Sb7O5F11 [C2], under an applied pressure of 2.5 GPa / HSE06 / calculated band gap 4.87 eV